- isolated neutral Sb–Au diatomic system, lowest state found, E(AB) − E(A) − E(B): scalar-relativistic PBE0 (remark: not checked against measurements) interatomic potential energy U(r) at r = 0.9 Å 520.6 eV, interatomic potential energy U(r) at r = 1 Å 330.8 eV, interatomic potential energy U(r) at r = 1.1 Å 213.8 eV, interatomic potential energy U(r) at r = 1.2 Å 138.9 eV, interatomic potential energy U(r) at r = 1.3 Å 89.23 eV, interatomic potential energy U(r) at r = 1.4 Å 56.65 eV
- a free-standing (100) film of 8 cation layers cut from tetragonal (P42/nmc) Hf0.5Zr0.5O2, indexed on a 3.6 × 3.6 × 5.2 Å cell, Hf and Zr in alternate planes, at +1.5% biaxial strain, bare: r2SCAN+rVV10 (remark: not checked against measurements; the film left that phase as it relaxed, and what it became depends on the search) separation of cation layers 1 and 2 (layer 1 outermost, mean of the two faces) 1.115 angstrom, separation of cation layers 2 and 3 (layer 1 outermost, mean of the two faces) 2.485 angstrom, separation of cation layers 3 and 4 (layer 1 outermost, mean of the two faces) 1.265 angstrom, separation of cation layers 4 and 5 (layer 1 outermost, mean of the two faces) 2.381 angstrom
- gas-phase reaction TeCl(OMe) → TeCl + OMe: CCSD(T)//PBE0-D3(BJ) (remark: not checked against measurements; spin-orbit coupling is treated only roughly) enthalpy of bond dissociation at 298 K 222.4 kJ mol⁻¹
- an isolated pair of neutral Te and Ta atoms, lowest electronic state found, spin-unrestricted: scalar-relativistic r2SCAN expectation value of the total spin-squared operator S² at r = 0.4 Å 1.76, expectation value of the total spin-squared operator S² at r = 0.45 Å 1.75, expectation value of the total spin-squared operator S² at r = 0.5 Å 3.76, expectation value of the total spin-squared operator S² at r = 0.6 Å 0.75, expectation value of the total spin-squared operator S² at r = 0.7 Å 0.75, expectation value of the total spin-squared operator S² at r = 0.8 Å 0.75
- Sn(NMe2)4 adsorbed on Ge(100)-(2×1), with one Cl on each dimer atom, associative (non-dissociative) adsorption at 0.78 nm⁻²: RPBE-D3//r2SCAN+rVV10 (remark: not checked against measurements; the gap nearly closes, so it's sensitive to the cell and method; at best metastable, as a reacted form is lower in r2SCAN+rVV10) binding energy to the surface (negative if bound) -0.59 eV
- amorphous InZnO_x (In/Zn = 1/1), In atom (bonded to 6 O; 3.93 Å from the defect) at interstitial H (charge -1; as H on metal; nearest metals Zn at 1.7 Å, In at 1.8 Å, Zn at 2.5 Å, In at 2.8 Å and Zn at 3.3 Å): LAK on r2SCAN geometries (remark: such values missed their lab check, which had only other elements; a learned potential made the glass; usually not the lowest form at this charge) ¹¹⁵In C_Q 173 MHz
- Ti(CH3)(NH)Cl3(ads) → Ti(CH3)Cl3(ads) + NH(ads) on mixed-terminated (N/Ti) TiN(100): harmonic transition-state theory on optB88-vdW//rev-vdW-DF2 (remark: the same calculation in rev-vdW-DF2 missed its lab check on barriers; the barrier may be too low, as DFT didn't follow the whole path) log10 of the forward rate coefficient in s⁻¹ at 200 °C -8.8, log10 of the forward rate coefficient in s⁻¹ at 300 °C -5.1, log10 of the forward rate coefficient in s⁻¹ at 400 °C -2.6, log10 of the reverse rate constant in s⁻¹ at 300 °C, per site at unit coverages -0.5
- a-HfO2 with an OH site density of 6.7 sites/nm², reaction [C2H5S]* + HfCl4 → Cl* + [C2H5S]HfCl3 at a full inhibitor layer of ethanethiol (bound by EtSH + OH* → C2H5S* + H2O; 3.3 per nm²), less one molecule per cell,, slab cell with a surface area of 1.19 nm²: optB88-vdW//r2SCAN+rVV10 (remark: not checked against measurements; from a constrained structure, not a true saddle; one patch of a glass that a learned potential made; the true top may be higher) E_TS relative to the separated reactants -0.95 eV, reaction barrier from the adsorbed state 1.02 eV
- amorphous-phase Ga2O3, 11 O atoms (those within 4 Å of the defect) at interstitial H (charge -1; as H on metal; nearest metals Ga at 1.6 Å, Ga at 1.7 Å, Ga at 2.5 Å, Ga at 2.6 Å and Ga at 3.2 Å): r2SCAN meta-GGA (remark: not checked against measurements; a learned potential made the glass; usually not the lowest form at this charge; without the cell's charged background, about 0.2 eV higher per unit of positive charge) mean initial-state O 1s core-level shift (CLS) in binding energy vs. the same atoms without the defect -0.28 eV
- hydroxylated (-111) surface of monoclinic ZrO2, with 4.5 bridging OH groups per nm², bis(ethylcyclopentadienyl)ruthenium adsorbed on a full inhibitor layer of butanethiol (bound by BuSH + OH* → C4H9S* + H2O; 3.0 per nm²), surface cell area 1.33 nm², p = 10 Pa: transition-state theory on optB88-vdW//r2SCAN+rVV10 (remark: not checked against measurements; with estimated vibrations) log10 θ_mol,eq (fractional, non-reactive) at 250 °C -4.5
- α-cristobalite SiO2(101) with 4.9 single silanols per nm², C atom (in C9H23HfN2O; bonded to 2 H, N and C; one of 2 alike) of the adsorbed product of the step O-Hf(NEtMe)3* + iPrOH → O-Hf(NEtMe)2(OiPr)* + HNEtMe (earlier: Hf(NEtMe)4 binds at O-H and loses NEtMe as HNEtMe), coverage 0.61 per nm²: r2SCAN on r2SCAN+rVV10 geometries (remark: the product may have lower forms) initial-state Bader charge of C (no core hole) 0.39 e, Bader charge of C with the core hole (hole charge included) -0.72 e, ΔN_Bader of the adsorbate (core-hole state minus ground state, overestimates charge transfer) 0.07, difference between the highest and lowest initial-state C 1s shifts of like atoms 0.10 eV
- As in place of one Si atom 2.7 Å below the Si-terminated hexagonal MoSi2(10-11) surface: RPBE on rescaled rev-vdW-DF2 geometries (remark: the same calculation in rev-vdW-DF2 missed its lab check on pure metals) reaction energy of As-for-Si substitution by AsH3 gas, with 3/2 H2(g) and solid Si as by-products 0.48 eV, energy change on moving the impurity to this site from an equivalent site 4.5 Å below the surface -0.12 eV